Computed values

At the ωB97M-V//ωB97X-D3(BJ) level, the reactant complex of the gas-phase insertion Co(tmeda)Cl2 + SiCl2 → Co(SiCl3)(tmeda)Cl (quartet; tmeda: tetramethylethylenediamine) (remark: not checked against measurements) shows an enthalpy at 298 K with respect to the infinitely separated reactants of -79.5 kJ/mol. At the PW6B95-D3(BJ)//ωB97X-D3(BJ) level, the reactant complex of the gas-phase reaction CH3CH2OH + Si(O)(OSiH3)3 → CH3CHOH + Si(OH)(OSiH3)3 (doublet; second reactant: a molecular model of a non-bridging oxygen, which is an Si-O radical; surface modeled: silica) (remark: not checked against measurements) shows an enthalpy at 298 K with respect to the infinitely separated reactants of -39.5 kJ/mol.